Computed values

## Ru (0001), bare, reaction C11H19O2* + H2O → Hthd + OH* at a full inhibitor layer of 2,2,6,6-tetramethyl-3,5-heptanedione (enol) (bound by Hthd → C11H19O2* + ½ H2; 1.9 per nm²), 1.57 nm² surface unit cell
r2SCAN+rVV10 results
remark: this method missed its lab check on layers' densities and losses; the reference surface relaxed to a lower form
activation barrier from the adsorbed state: 0.54 eV
saddle-point energy relative to the isolated reactants: -0.84 eV
reaction energy before product desorption, relative to the separated reactants: -0.90 eV
reaction energy between isolated reactants and isolated products: 0.75 eV
byproduct desorption energy, E_des: 1.65 eV

## W (110), bare, reaction [C4H9S]* + Mo(cht)(CO)3 → [C4H9S]Mo(cht)(CO)2* + CO (Mo(cht)(CO)3 = tricarbonyl(cycloheptatriene)molybdenum) at a full inhibitor layer of butanethiol (bound by BuSH → C4H9S* + ½ H2; 6.1 per nm²), 1.48 nm² surface unit cell
r2SCAN+rVV10 results
remark: not checked against measurements; from a constrained structure, not a true saddle; its electronic state is in doubt
activation barrier from the adsorbed state: 7.93 eV

## a-SiO₂ with a surface OH coverage of 4.1 per nm², reaction O-H* + MoO2Cl2 → O-MoO2Cl* + HCl at a full inhibitor layer of (dimethylamino)dimethyl(octyl)silane (bound by SiMe2(nOct)(NMe2) + H* → SiC10H23* + C2H7N; 2.8 per nm²), less one molecule per cell,, 1.45 nm² surface unit cell, gas-phase pressure of 10 Pa
transition-state theory on optB88-vdW//r2SCAN+rVV10 results
remark: not checked against measurements; one patch of a glass that a learned potential made; the reference layer relaxed to a lower form; the slab has a lower form; with estimated vibrations
Arrhenius Ea of the reaction from the adsorbed state at 400 °C: 0.98 eV
log10[k(400 °C)/s⁻¹] for the adsorbed precursor state reacting: 5.9
log10 of the reverse rate constant in s⁻¹ at 400 °C: 11.9
lg of the reactive collision probability at the surface at 400 °C: -6.9

## clean TiN (100) facet, reaction [C3H4F3S]* + Ru(tmm)(CO)3 → [C3H4F3S]Ru(tmm)(CO)2* + CO (Ru(tmm)(CO)3 = tricarbonyl(trimethylenemethane)ruthenium) at a full inhibitor layer of CF3C2H4SH (bound by CF3C2H4SH → C3H4SF3* + ½ H2; 5.6 per nm²), less one molecule per cell,, 1.78 nm² surface unit cell
optB88-vdW//r2SCAN+rVV10 results
remark: not checked against measurements; from a constrained structure, not a true saddle
saddle-point energy relative to the isolated reactants: 3.93 eV

## a-HfO₂ with a surface OH coverage of 6.7 per nm², H2O adsorbed on a full inhibitor layer of pivalic acid (bound by tBuCOOH + OH* → C5H9O2* + H2O; 3.3 per nm²), 1.19 nm² surface unit cell
r2SCAN+rVV10 results
remark: this method missed its lab check on layers' densities and losses; includes a rearrangement of the surface; one patch of a glass that a learned potential made
energy of molecular adsorption, with negative values meaning bound: -0.97 eV

## Cu (111), bare, bis(ethylcyclopentadienyl)ruthenium adsorbed on a full inhibitor layer of butylsilane (bound by SiH3(nBu) → SiC4H11* + ½ H2; 6.1 per nm²), 1.48 nm² surface unit cell
r2SCAN+rVV10 results
remark: not checked against measurements
energy of molecular adsorption, with negative values meaning bound: -0.45 eV